Crystal, Space group, Case, Theory, Remark, Result
CuLa3SiS7, P63, "Bi-on-S substitution (Bi_S) (site 2 of 3), 1 in every 14 substituted", PBEsol, -, energy of substitution 4.17 eV
ZnLaAsN, P63mc, "(11-20)-oriented surface, 10.0 Å thick", r2SCAN+SOC, -, DOS near EF (about ±0.2 eV) 0.747 states/eV per atom
ZnBa2Si3, Fmmm, "Mg-on-Zn substitution (Mg_Zn), 1 in every 4 substituted", HSE06, doubtful: it includes the strain energy of another functional's geometry, energy of substitution 0.48 eV
Sr4Ag, Fdd2, "(110) surface, 10.4 Å film", PBEsol, -, electron work function 2.61 eV
rock-salt MgSe, -, "Ga-on-Mg substitution (Ga_Mg), 1 in every 16 substituted", r²SCAN, -, energy of substitution 2.74 eV
Zr2LaKO6, I-42m, -, r²SCAN, -, ρ 5.455 g/cc; mean nearest-neighbour (NN) spacing 2.203 Å; lattice parameter a 5.746 Å; lattice parameter c 8.416 Å; mean Zr–neighbor distance (6 nearest neighbors) 2.101 Å
NiWP, P31m, -, TM, -, DOS near EF (about ±0.4 eV) 0.584 states/eV per atom
NiIrSrSb2, P4/nmm, "(100)-oriented surface, 9.1 Å thick", HISS, -, theoretical band gap 0.00 eV